Computed values

AuAlS3 [Cc]
functional: GGA-PBEsol
mean distance from the Al site to its 5 nearest neighbours: 2.402 Å